{"formula": "ZnO", "case": "Ag dopant on a Zn site (Ag_Zn), -1 charge state, 1 × 10²⁰ defects per cm³, excluding scattering by free carriers, isotropic average", "xc": "PBEsol (partly with r²SCAN force constants) + T-matrix and Boltzmann transport", "remark": "the same calculation in r2SCAN missed its lab check on dopants that give free carriers; rough, as an atom is too loosely held to be harmonic", "phonon thermal conductivity at 300 K with the defect's mass mismatch but unchanged force constants [W/(m·K)]": 41.1}
{"formula": "3C-SiC", "sg": "#216", "case": "interstitial P (P_i), +1 charge state, excluding phonon scattering by free carriers", "xc": "r²SCAN + T-matrix and Boltzmann transport", "remark": "this method missed its lab check on dopants that give free carriers; the defect's scattering is probably a little low; may not be converged in the phonon mesh; rough, as it's largely extrapolated to long waves", "κ_L at 300 K with 1 × 10²¹ defects/cm³ [W/(m·K)]": 68.6}
{"formula": "AlN", "case": "interstitial Mg (Mg_i), neutral defects, 1 × 10²⁰ cm⁻³, directionally averaged", "xc": "PBEsol (partly with r²SCAN force constants) + T-matrix and Boltzmann transport", "remark": "the same calculation in r2SCAN missed its lab check", "phonon thermal conductivity at 300 K including only the defect's force-constant perturbation and not its mass [W/(m·K)]": 108}
{"formula": "GaN", "case": "Cu dopant on a Ga site (Cu_Ga), charge q = 0, 2S = 2, direction-averaged", "xc": "HSE06 (partly with r²SCAN force constants) + T-matrix and Boltzmann transport", "remark": "the same calculation in r2SCAN missed its lab check; leaves out scattering by the defect's spin or reorientation; rough, as its electronic state depends on the k-points", "κ_lat(300 K) at a defect concentration of 1×10¹⁷ cm⁻³ [W/(m·K)]": 238, "lattice thermal conductivity (LTC) with 1 × 10^18 defects/cm^3 at T = 300 K [W/(m·K)]": 234, "phononic thermal conductivity at 300 K with 1 × 10¹⁹ defects per cubic centimetre [W/(m·K)]": 204, "κ_ph (T = 300 K, N_def = 1 × 10²⁰ cm⁻³) [W/(m·K)]": 108}
{"formula": "monoclinic HfO2", "sg": "#14", "case": "Au dopant on a Hf site (Au_Hf), orientationally averaged, 1×10²⁰ cm⁻³ defects in the -3 charge state, Au displaced on relaxation into an interstitial–vacancy-like pair, without phonon–carrier scattering", "xc": "r²SCAN + T-matrix and Boltzmann transport", "remark": "this method missed its lab check on dopants that give free carriers; the host's anharmonic force constants fit less well than usual", "phonon thermal conductivity at 300 K with the defect's mass mismatch but unchanged force constants [W/(m·K)]": 13.0}
{"formula": "α-Ga2O3", "sg": "#167", "case": "Fe dopant on a Ga site (Fe_Ga), charge state +2, 3 unpaired electrons, free-carrier scattering neglected, directionally averaged", "xc": "HSE06 (partly with r²SCAN force constants) + T-matrix and Boltzmann transport", "remark": "the same calculation in r2SCAN missed its lab check on dopants that give free carriers; the defect's scattering is probably a little low; leaves out scattering by the defect's spin or reorientation", "κ_lat(300 K) at a defect concentration of 1×10¹⁷ cm⁻³ [W/(m·K)]": 14.7, "lattice thermal conductivity (LTC) with 1 × 10^18 defects/cm^3 at T = 300 K [W/(m·K)]": 14.7, "phononic thermal conductivity at 300 K with 1 × 10¹⁹ defects per cubic centimetre [W/(m·K)]": 14.5, "κ_ph (T = 300 K, N_def = 1 × 10²⁰ cm⁻³) [W/(m·K)]": 13.3, "κ_L at 300 K with 1 × 10²¹ defects/cm³ [W/(m·K)]": 8.81}
{"formula": "bixbyite In2O3", "sg": "#206", "case": "Fe dopant on an In site (Fe_In), S6 In site, charge state +1, 4 unpaired electrons, phonon scattering by free carriers neglected, 1e20 cm⁻³ defects", "xc": "HSE06 (partly with r²SCAN force constants) + T-matrix and Boltzmann transport", "remark": "the same calculation in r2SCAN missed its lab check on dopants that give free carriers; the defect's scattering is probably a little low; leaves out scattering by the defect's spin or reorientation; the change in the bonds probably reaches beyond the atoms calculated", "LTC at 300 K with the defect modelled solely by changes in interatomic force constants [W/(m·K)]": 11.8}
{"formula": "InP", "case": "Cl dopant on a P site (Cl_P), 1×10²⁰ cm⁻³ neutral defects, chlorine relaxed off-site into a vacancy–interstitial-like configuration", "xc": "PBEsol (partly with r²SCAN force constants) + T-matrix and Boltzmann transport", "remark": "the same calculation in r2SCAN missed its lab check; rough, as an atom is too loosely held to be harmonic", "lattice thermal conductivity κ_L at 300 K for a boundary mean free path of 20 nm [W/(m·K)]": 2.80, "lattice thermal conductivity κ_L at 300 K for a boundary mean free path of 100 nm [W/(m·K)]": 4.73, "lattice thermal conductivity κ_L at 300 K for a boundary mean free path of 1000 nm [W/(m·K)]": 6.92}
{"formula": "monoclinic ZrO2", "sg": "P21/c", "case": "Fe on Zr's site, charge -1, 5 unpaired electrons, no free-carrier scattering, 1e20 defects/cm³, axes a < b < c", "xc": "HSE06 (partly with r²SCAN force constants) + T-matrix and Boltzmann transport", "remark": "the same calculation in r2SCAN missed its lab check on dopants that give free carriers; the defect's scattering is probably a little low; leaves out scattering by the defect's spin or reorientation; the host's anharmonic force constants fit less well than usual", "κ_L along a at 300 K [W/(m·K)]": 9.27, "κ_ph (∥ b, T = 300 K) [W/(m·K)]": 9.99, "lattice contribution to the thermal conductivity normal to both the a and b axes at 300 K [W/(m·K)]": 8.25}
{"formula": "ZnInGaO4", "sg": "#160", "case": "Co dopant on an In site (Co_In), ordered model, q = +1, 1 unpaired electron(s), no phonon–free-carrier scattering, 1×10²⁰ cm⁻³ defects, direction-averaged", "xc": "r²SCAN + T-matrix and Boltzmann transport", "remark": "this method missed its lab check on dopants that give free carriers; leaves out scattering by the defect's spin or reorientation; the change in the bonds probably reaches beyond the atoms calculated; the real, disordered material conducts heat much less well", "phonon thermal conductivity at 300 K with the defect's mass mismatch but unchanged force constants [W/(m·K)]": 23.1}
{"formula": "Ge", "case": "substitutional Sr dopant (Sr_Ge), q = -2, Sr displaced from the lattice site on relaxation, similar to a vacancy–interstitial complex, without phonon–carrier scattering", "xc": "HSE06 (partly with r²SCAN force constants) + T-matrix and Boltzmann transport", "remark": "the same calculation in r2SCAN missed its lab check on dopants that give free carriers; from a small supercell, whose images affect the defect strongly; rough, as an atom is too loosely held to be harmonic", "κ_lat(300 K) at a defect concentration of 1×10¹⁷ cm⁻³ [W/(m·K)]": 66.0, "lattice thermal conductivity (LTC) with 1 × 10^18 defects/cm^3 at T = 300 K [W/(m·K)]": 62.5, "phononic thermal conductivity at 300 K with 1 × 10¹⁹ defects per cubic centimetre [W/(m·K)]": 46.9, "κ_ph (T = 300 K, N_def = 1 × 10²⁰ cm⁻³) [W/(m·K)]": 19.9}
{"formula": "zinc-blende BP", "sg": "#216", "case": "interstitial Ni (Ni_i), charge state +1, 1 unpaired electron, free-carrier scattering neglected", "xc": "r²SCAN + T-matrix and Boltzmann transport", "remark": "this method missed its lab check on dopants that give free carriers; leaves out scattering by the defect's spin or reorientation; sensitive to a small gap between the defect's levels", "κ_lat(300 K) at a defect concentration of 1×10¹⁷ cm⁻³ [W/(m·K)]": 468, "lattice thermal conductivity (LTC) with 1 × 10^18 defects/cm^3 at T = 300 K [W/(m·K)]": 437, "phononic thermal conductivity at 300 K with 1 × 10¹⁹ defects per cubic centimetre [W/(m·K)]": 329, "κ_ph (T = 300 K, N_def = 1 × 10²⁰ cm⁻³) [W/(m·K)]": 162, "κ_L at 300 K with 1 × 10²¹ defects/cm³ [W/(m·K)]": 49.0}
{"formula": "α-Al2O3", "sg": "#167", "case": "interstitial Cu (Cu_i), charge state +2, 1 unpaired electron, free-carrier scattering neglected, directionally averaged", "xc": "PBEsol (partly with r²SCAN force constants) + T-matrix and Boltzmann transport", "remark": "the same calculation in r2SCAN missed its lab check on dopants that give free carriers; the defect's scattering is probably a little low; leaves out scattering by the defect's spin or reorientation; sensitive to a small gap between the defect's levels", "κ_lat(300 K) at a defect concentration of 1×10¹⁷ cm⁻³ [W/(m·K)]": 36.4, "lattice thermal conductivity (LTC) with 1 × 10^18 defects/cm^3 at T = 300 K [W/(m·K)]": 36.2, "phononic thermal conductivity at 300 K with 1 × 10¹⁹ defects per cubic centimetre [W/(m·K)]": 34.5, "κ_ph (T = 300 K, N_def = 1 × 10²⁰ cm⁻³) [W/(m·K)]": 25.3, "κ_L at 300 K with 1 × 10²¹ defects/cm³ [W/(m·K)]": 11.7}